r2SCAN+rVV10 gives TiTc (100) on top of As2O5 (100) a minimum interfacial distance of 1.90 Å and an interfacial dipole of -1.46 eV.

r2SCAN with HSE06 band edges predicts that the ZrGa2/AlGaN2 (0001) interface (remark: this method failed its lab check) has a barrier height ΦBn of 1.54 eV and a barrier height ΦBp of 2.64 eV.

r2SCAN+rVV10 gives Imma MgB7(010) on Pm-3m Ca3SnO(110) a work per unit area to separate the interface into two free surfaces of 2.35 J/m^2, a minimum interfacial distance of 2.09 Å and an interfacial dipole of 1.73 eV.

r2SCAN with HSE06 band edges gives the Gd5Si3/Si (111) interface, with interfacial P (remark: this method failed its lab check; 4f levels left out) a barrier height ΦBn of 0.28 eV and a barrier height ΦBp of 0.84 eV.